| formula | space group | case | theory | remark | theoretical band gap [eV] |
|---|---|---|---|---|---|
| Co2SbZr | P63/mmc | - | PBEsol+SOC | - | 0.00 |
| ScBiO4 | Cmmm | +1% biaxial strain in the (010) plane, other dimensions held | evGW0@r2SCAN | - | 1.83 |
| GeInMn | I4mm | on the lattice of MnAlGe | DFT-PBEsol | - | 0.29 |
| AsIn3PSb | P3m1 | - | OFR2 | - | 0.00 |
| Li2V2SeTe3 | P3m1 | at 4 GPa | DFT (r2SCAN) | - | 0.18 |
| SnTi3 | Pm-3m | +2.25% shear strain between [110] and [001] | hybrid DFT (HSE06) | - | 0.00 |
| cubic double perovskite Ba2O6TaYb | - | - | DFT-PBEsol | 4f levels left out | 3.44 |
| Co2CuFeGe8La4 | Cm | at 7.5 GPa | r2SCAN+rVV10+SOC | - | 0.00 |